Calculated properties

Formula, Space group, Case, Theory, Volume [Å³/atom]
GaAl3N4, R3m, +2% biaxial strain in the (0001) plane, BEEF-vdW, 11.3